First-principles data

According to r²SCAN ΔSCF on r²SCAN+rVV10 geometries, a surface Ni atom (bonded to 4 Si, and to C of the adsorbate; 0.1 Å below the adsorbate-free surface's top heavy atom) beside intact adsorbed CF on bare, unpassivated NiSi(010) (space group No. 62, Pnma setting, b shortest) (coverage 0.89 × 10¹⁴ cm⁻²) (remark: its lab check passed, but had no case like this; the thin slab distorts; the surface is metastable, as it has a lower form; a bond of the surface opens) has a core-level Ni 2p3/2 binding-energy shift (relative to the substrate's own line) of -0.68 eV, an initial-state part of the Ni 2p3/2 shift (relative to the substrate's own line) of -0.67 eV and a final-state (screening) part of the Ni 2p3/2 shift (relative to the substrate's own line) of -0.01 eV.